Calculated properties

* AlYF6 [Fm-3m, no. 225]: RS-DDH calculated electronic band gap 12.80 eV